First-principles data

1. Nb5Sr2NaO10 in Pmc2_1: DFT (r2SCAN) magnetization M 0.00 Bohr magnetons per atom
2. GaV6As in P4/mmm: r2SCAN+rVV10 magnetization M 0.00 Bohr magnetons per atom
3. Co2MgLa6 in Immm: DFT (r2SCAN) magnetization M 0.00 Bohr magnetons per atom
4. InAuNb9 in R3m: DFT-PBEsol magnetization M 0.00 Bohr magnetons per atom
5. TiMgO3 in R-3c: DFT (r2SCAN) magnetization M 0.00 Bohr magnetons per atom
6. Be2AlPSe2 in Cmc21: hybrid DFT (HSE06) magnetization M 0.00 Bohr magnetons per atom
7. rhombohedral Bi2Te3: rev-vdW-DF2 magnetization M 0.00 Bohr magnetons per atom
8. PtCoW in Imm2: DFT (r2SCAN) magnetization M 0.00 Bohr magnetons per atom
9. GaAl4 in I4/mmm: DFT (r2SCAN) magnetization M 0.00 Bohr magnetons per atom
10. BiLi2SbSe2S2 in R-3m: r2SCAN+rVV10 magnetization M 0.00 Bohr magnetons per atom
11. NiCuSe2 in P-3m1: DFT (r2SCAN) magnetization M 0.27 Bohr magnetons per atom
12. La7Te8 in Cmcm: r2SCAN+rVV10 magnetization M 0.00 Bohr magnetons per atom
13. ZrTi in Amm2: DFT (r2SCAN) magnetization M 0.00 Bohr magnetons per atom
14. stannite-type ZnCu2SiSe4: DFT (r2SCAN) magnetization M 0.00 Bohr magnetons per atom
15. TaMgLaBaO6 in P2_1: DFT (r2SCAN) magnetization M 0.00 Bohr magnetons per atom
16. LiBa3Zn2Si3 in P-62m: r2SCAN+rVV10 magnetization M 0.00 Bohr magnetons per atom